According to HSE06, In₂BiSb (indium bismuth antimonide) (P2₁/m, #11) (+1.5% biaxial strain in the (100) plane, other dimensions held) (remark: doubtful) has a DOS near EF (about ±0.2 eV) of 0.195 states/eV per atom.
According to PBEsol, YbScRh₂Te₂ (ytterbium scandium rhodium telluride) (P4̄m2, #115) (-0.5% biaxial strain in the (001) plane) (remark: doubtful: two programs disagree under PBEsol) has a DOS near EF (about ±0.2 eV) of 0.565 states/eV per atom.
According to r²SCAN, V₂Nb₃MoC₄ (vanadium niobium molybdenum carbide) (P3m1, #156) has a DOS near EF (about ±0.2 eV) of 0.714 states/eV per atom and a largest atomic spin magnetic moment of 0.004 Bohr magnetons.
At the LDA (VWN) level, Cu₅Sn intermetallic (Cmmm, #65) shows a DOS near EF (about ±0.2 eV) of 0.286 states/eV per atom.
At the HSE06 level, YFeIn (C2/m) (at 4 GPa) (remark: doubtful: it relaxed to a cell whose proportions differ from the given one's by over 8%) shows a DOS near EF (about ±0.2 eV) of 0.408 states/eV per atom, a spin polarisation in the vicinity of the Fermi level of 3.18 % and a largest atomic spin magnetic moment of 2.873 Bohr magnetons.
At the r2SCAN+SOC level, VPd3 (Pm-3m) (+1.5% uniaxial strain along [001]) (remark: doubtful: the cells may be in different spin or electronic states, so their differences needn't come from the stated change) shows a DOS near EF (about ±0.2 eV) of 1.070 states/eV per atom and a largest atomic spin magnetic moment of 1.664 Bohr magnetons.
According to PBEsol+SOC, FePd2Ag (P4/mmm) has a DOS near EF (about ±0.2 eV) of 0.721 states/eV per atom, a largest atomic spin magnetic moment of 2.969 Bohr magnetons and a maximum on-site orbital magnetic moment (absolute value) of 0.066 Bohr magnetons.
At the EV93 level, Mg3Lu4Al (P4/mmm) (+1.2% biaxial strain in the (001) plane) shows a DOS near EF (about ±0.2 eV) of 0.751 states/eV per atom.